| formula | symmetry | theory | result |
|---|---|---|---|
| (NH4)2PO3F | Pna21 | r2SCAN+rVV10 | CBM effective mass 0.54 mₑ |
| TaCuAu | P-6m2 | DFT-r2SCAN | shortest Cu–Au bond length 2.56 angstrom; NN Ta–Ta separation 2.71 angstrom |
| La4IrPt3 | Pmm2 | DFT-r2SCAN | density of states at the Fermi level with spin-orbit coupling 0.64 per eV per atom; E_coh (SOC) 5.77 eV/atom |
| Zn8Al | I4/mmm | DFT-r2SCAN | width of the photon-energy range with hyperbolic dispersion 0.00 eV; mean imaginary dielectric constant ε₂ due to interband transitions at wavelengths of 800 to 2500 nm 35 |
| Zr4CN | Imma | DFT-r2SCAN | zirconium 4d occupation number per atom 2.8; centre of gravity of the occupied Zr 4d states with respect to the Fermi energy -2.41 eV; carbon 2p occupation number per atom 3.3; centre of gravity of the occupied C 2p states with respect to the Fermi energy -3.69 eV; nitrogen 2p occupation number per atom 4.0; centre of gravity of the occupied N 2p states with respect to the Fermi energy -5.26 eV |
| Ni4AlAs3 | P-6m2 | DFT-r2SCAN | abs. cross section per particle volume (small sphere in water, 400–700 nm) 19 μm²/μm³; abs. cross section per particle volume (small sphere in water, 700–1350 nm) 5.5 μm²/μm³ |
| K3La2ThS6 | C2/m | r2SCAN+rVV10 | cell volume per atom 27.9 A^3/atom |
| MgCN2 (magnesium carbodiimide) | R-3m | DFT-r2SCAN | mean net atomic charge of Mg from Bader analysis 1.75 e; mean net atomic charge of C from Bader analysis 1.80 e; mean net atomic charge of N from Bader analysis -1.78 e |
| CePtGa3 | I4mm | DFT-r2SCAN | ⟨V_Bader⟩(Ce) 21.5 Å^3; ⟨V_Bader⟩(Pt) 25.3 Å^3; ⟨V_Bader⟩(Ga) 17.1 Å^3 |
| Y3HfAl8 | R3m | DFT-r2SCAN | imaginary part of the dielectric constant due to interband transitions at 3 eV 16; imaginary part of the dielectric constant due to interband transitions at 5 eV 8.0 |
| Y2Pt4SnGe3 | P-4m2 | DFT-r2SCAN | abs. cross section per particle volume (small sphere in water, 400–700 nm) 19 μm²/μm³; abs. cross section per particle volume (small sphere in water, 700–1350 nm) 7.0 μm²/μm³ |
| K2Mg2PoO6 | C2/m | DFT-r2SCAN | cell volume per atom 14.5 A^3/atom |
| Na3(CO3)F | R-3c | DFT-HSE06 | calculated VBM–CBM gap 6.35 eV |
| Y2Sb2O | C2/m | r2SCAN+rVV10 | yttrium 4d occupation number per atom 1.8; centre of gravity of the occupied Y 4d states with respect to the Fermi energy -3.73 eV; antimony 5s occupation number per atom 1.6; centre of gravity of the occupied Sb 5s states with respect to the Fermi energy -9.49 eV; antimony 5p occupation number per atom 3.6; centre of gravity of the occupied Sb 5p states with respect to the Fermi energy -2.68 eV |
| SmRu2B2 | Fddd | DFT-r2SCAN | abs. cross section per particle volume (small sphere in water, 400–700 nm) 13 μm²/μm³; abs. cross section per particle volume (small sphere in water, 700–1350 nm) 4.7 μm²/μm³ |
| Ni3AlSi2 | P-3m1 | DFT-r2SCAN | worst-axis resistivity scaling figure of merit ρ0 × λ 12.5 ×10⁻¹⁶ Ω m² |
| Y2Te2S | Ibam | r2SCAN+rVV10 | c-axis hole effective mass 0.16 mₑ; mh* (∥ b) 0.48 mₑ; hole eff. mass (a direction) 0.77 mₑ |
| YCu9In2 | R-3m | DFT-r2SCAN | width of the photon-energy range with hyperbolic dispersion 0.00 eV; mean imaginary dielectric constant ε₂ due to interband transitions at wavelengths of 800 to 2500 nm 58 |
| Cu2O3 (dicopper trioxide) | R-3c | DFT-r2SCAN | single-crystal elastic constant C11 330 GPa; single-crystal elastic constant C12 151 GPa; single-crystal elastic constant C13 151 GPa; single-crystal elastic constant C33 309 GPa; single-crystal elastic constant C44 106 GPa; single-crystal elastic constant C14 -4.0 GPa |
| Sr3Pd3Al8 | Immm | DFT-r2SCAN | single-crystal elastic constant C44 33.1 GPa; single-crystal elastic constant C55 54.6 GPa; single-crystal elastic constant C66 40.0 GPa |
| Sc3MoRu4 | R-3m | DFT-r2SCAN | single-crystal elastic constant C11 302 GPa; single-crystal elastic constant C12 120 GPa; single-crystal elastic constant C13 132 GPa; single-crystal elastic constant C33 291 GPa; single-crystal elastic constant C44 103 GPa; single-crystal elastic constant C14 22.0 GPa |
| Y3WO6(BO3) | P63 | DFT-r2SCAN | energy above the convex hull 9 meV/atom; crystal binding energy relative to isolated atoms 7.05 eV/atom; mass density 6.06 g cm⁻³; DFT+SOC formation energy -3.328 eV/atom |
| BiAlSbO6 | P-31c | DFT-r2SCAN | real permittivity ε′ at 633 nm 4.0; absorptive part ε2 of the complex permittivity for 633 nm light 1.3 |
| Cd3ZnTe4 | P-43m | r2SCAN+rVV10 shifted to the HSE06 gap | direct absorption coefficient at 589 nm 4.0 per μm; η_max of an ideal 0.5 μm thick solar cell (direct transitions only) 27.0 % |
| CaGa2P2 | R-3m | DFT-r2SCAN | m* of holes parallel to the (001) plane 0.37 mₑ; c-axis hole effective mass 0.092 mₑ |
| MnAl5 | Pmma | DFT-r2SCAN | worst-axis resistivity scaling figure of merit ρ0 × λ 34.2 ×10⁻¹⁶ Ω m² |
| Y2AuGe | Amm2 | DFT-r2SCAN | incompressibility 87 GPa |
| CuMnAu2O6 | C2/c | r2SCAN+U shifted to the HSE06 gap | long-wavelength refractive index 3.46; optical permittivity ε_opt 11.9; index of refraction n for 589 nm light 3.05; Δn (long-wavelength limit) 0.453; birefringence at a wavelength of 589 nm 1.136; photon energy at which the direct absorption coefficient reaches 1 μm⁻¹ 1.12 eV |
| La6Sb5Se | C2/m | r2SCAN+rVV10 | ⟨V_Bader⟩(La) 24.3 Å^3; ⟨V_Bader⟩(Sb) 44.3 Å^3; ⟨V_Bader⟩(Se) 36.8 Å^3 |
| BaSrZnSe3 | Pnma | r2SCAN+rVV10 | Sr NQCC (absolute value) 23.4 MHz; highest-frequency Sr NQR line 3.77 MHz; zinc electric field gradient (Vzz) -3.21 ×10²¹ V/m²; electric field gradient asymmetry η at the zinc nucleus 0.05; Zn NQCC (absolute value) 9.47 MHz; highest-frequency Zn NQR line 2.84 MHz |
| Ca2NiIrO6 | C2/m | r2SCAN+U | Ni NQCC (absolute value) 2.07 MHz; highest-frequency Ni NQR line 1.09 MHz |
| Zr3Ti2Zn3 | Immm | DFT-r2SCAN | N(EF) 0.57 per eV per atom |